DFT results

When neutral interstitial copper in alpha-cristobalite SiO2 (P41212) (24-atom cell) is calculated with r²SCAN, the calculated largest energy gap near the Fermi level is 1.096 eV and the calculated energy separation between the highest filled and lowest empty states is 0.149 eV. As measured, undoped SiO2 (quartz, P3121) has a band gap of 9.0 eV (approximate).
When Pd4Ni2Sn3 (Amm2) is calculated with PBEsol, the volume is 15.8 Å³ per atom.